We ran WC on HfTa2Si6 in C222 (remark: doubtful: it includes the strain energy of another functional's geometry) and found that its E_form is -0.58 eV per atom.

We ran DFT (PBEsol) on HfCoNiSi2 in I-4m2 and found that its E_form is -0.80 eV per atom.

We ran DFT (LDA) on TiWGe2Si2 in F222 (remark: doubtful: it includes the strain energy of another functional's geometry) and found that its E_form is -0.33 eV per atom.

We ran SevenNet-0 (machine-learned potential) on PbSnOF2 in Pmmn and found that its E_form is -1.88 eV per atom.

When In2BP2As in I-4m2 is calculated with DFT (PBEsol), the E_form is 0.08 eV per atom.

We ran DFT (PBE) on CaF2-type PtGa2 (remark: doubtful: it includes the strain energy of another functional's geometry) and found that its E_form is -0.56 eV per atom.

When CaBi2 in Cmcm is calculated with AM05, the E_form is -0.60 eV per atom.

We ran DFT (PBEsol) on TaNbN in P3m1 and found that its E_form is -0.96 eV per atom.